Crystal; Symmetry; System; Method; Nearest-neighbour Zr–Te distance, charge state +1 [Å]; off-centre displacement of the Zr atom at charge +1 [Å]
rhombohedral Bi2Te3; R-3m; Zr on Bi's site; HSE06; 2.90; 0.23